First-principles data

Q: What does DFT (r2SCAN) give for orthorhombic TaCuGaAl (Pmmm)?
A: The magnitude of the Cu quadrupole coupling constant is 22.8 MHz, the maximum copper nuclear quadrupole resonance (NQR) frequency is 11.6 MHz, the main component Vzz of the EFG tensor at Ga is 9.16 ×10²¹ V/m², the η of the EFG at Ga is 0.20, the magnitude of the Ga quadrupole coupling constant is 37.9 MHz and the maximum gallium nuclear quadrupole resonance (NQR) frequency is 19.1 MHz.

Task: estimate the DFT (r2SCAN) result for 1:2 ordered perovskite Ba3MgTa2O9.
Answer: magnitude of the Ta quadrupole coupling constant 243 MHz and maximum tantalum nuclear quadrupole resonance (NQR) frequency 52.1 MHz

Q: What does DFT (r2SCAN) give for orthorhombic VMo2Ir3 (Pmmm)?
A: The magnitude of the Mo quadrupole coupling constant is 0.501 MHz and the maximum molybdenum nuclear quadrupole resonance (NQR) frequency is 0.138 MHz.

Task: estimate the DFT (r2SCAN) result for monoclinic Pd8B2Sb (C2/m).
Answer: magnitude of the Sb quadrupole coupling constant 103 MHz and maximum antimony nuclear quadrupole resonance (NQR) frequency 28.6 MHz

Task: estimate the r²SCAN+rVV10 result for triclinic C11H8Cl2N2OS (P-1).
Answer: magnitude of the S quadrupole coupling constant 28.1 MHz and maximum sulfur nuclear quadrupole resonance (NQR) frequency 14.7 MHz

Q: What does DFT (r2SCAN) give for Sc2IrAl3 (P63/mmc)?
A: The magnitude of the Al quadrupole coupling constant is 5.72 MHz and the maximum aluminum nuclear quadrupole resonance (NQR) frequency is 1.68 MHz.

Task: estimate the DFT (r2SCAN) result for hexagonal Zr3Ta2Ga3 (P63/mcm).
Answer: magnitude of the Ta quadrupole coupling constant 1088 MHz, maximum tantalum nuclear quadrupole resonance (NQR) frequency 233 MHz, main component Vzz of the EFG tensor at Ga 4.91 ×10²¹ V/m², η of the EFG at Ga 0.30, magnitude of the Ga quadrupole coupling constant 20.3 MHz and maximum gallium nuclear quadrupole resonance (NQR) frequency 10.3 MHz

Q: What does DFT (r2SCAN) give for tetragonal SrCaLa2Co (P4/mmm)?
A: The magnitude of the Ca quadrupole coupling constant is 1.94 MHz, the maximum calcium nuclear quadrupole resonance (NQR) frequency is 0.416 MHz, the main component Vzz of the EFG tensor at La is -6.37 ×10²¹ V/m², the η of the EFG at La is 0.81, the magnitude of the La quadrupole coupling constant is 31.7 MHz and the maximum lanthanum nuclear quadrupole resonance (NQR) frequency is 6.32 MHz.